Computed values

* Ge dangling bond (backed by three Si) with added Cl near the interface of SiO2 on relaxed Si0.75Ge0.25(001), 0.6 Å from interface 2 on the Si0.75Ge0.25 side: HSE06 (remark: one site in one model; shallow levels aren't counted; a lower structure may be missing) lowest-energy charge state over the entire Si0.75Ge0.25 bandgap 0.00 e